marcasite-type FeSe2, +2% uniaxial strain along [001], other dimensions held by HSEsol => computed minimum vertical band gap 2.085 eV
Hf2Li [No. 139] by WC => density of states within about 0.2 eV of the Fermi energy 0.558 states/eV per atom, average v_F 4.195 10⁵ m/s
famatinite Cu3SbS4 [No. 121], at 8 GPa by PBE => density of states within about 0.2 eV of the Fermi energy 0.182 states/eV per atom
CdZn2S2Te [P3m1] by PBEsol => bulk modulus K 61 GPa
ordered Sc0.5In0.5N [No. 156] by revTPSS => E_f -0.76 eV per atom
zinc-blende GaP [F-43m] by GW (G0W0@PBE) => computed band gap E_g 2.07 eV; vs expt.: band gap = 2.25 eV (p-type)
CrB-type ScSi by PBEsol => electron-phonon coupling constant λ 0.224, mean free path l_e of conduction electrons at 300 K 9.160 nm
ZrSiC2 [R3m], +0.75% uniaxial strain along [0001] by mBJ => computed minimum vertical band gap 1.499 eV